First-principles data

## Y2NiAg intermetallic (space group Amm2), on the lattice of Y2PtAg
PET-OMat-S (machine-learned potential) results
softest optical mode frequency at q = 0 (negative if unstable): 83.22 1/cm

## WVGe2Si2 (space group Amm2)
PET-OMat-S (machine-learned potential) results
cell volume per atom: 14.2 A^3/atom